Calculated properties

HSE gives the Pb_Al defect in CuAu-I Ga0.5Al0.5As (chemically ordered alloy) a distance between Pb and its nearest neighbor As in the +1 charge state of 2.64 Å, a displacement of Pb from the lattice site in charge state +1 of 0.02 Å, a distance between Pb and its nearest neighbor As in the -1 charge state of 2.79 Å and a displacement of Pb from the lattice site in charge state -1 of 0.51 Å.